{"compound": "gas-phase oxidative addition of HF to RhH(CO)3 to form RhH2F(CO)3", "method": "ωB97X-D3(BJ)", "F-H distance (broken bond, in the product) [Å]": 2.49, "F-H Mayer bond order (broken bond, in the product)": 0.00, "Rh-F distance (new bond in the product) [Å]": 1.98, "Rh-F Mayer bond order (new bond in the product)": 0.64, "Rh-H distance (new bond in the product) [Å]": 1.55, "Rh-H Mayer bond order (new bond in the product)": 0.86}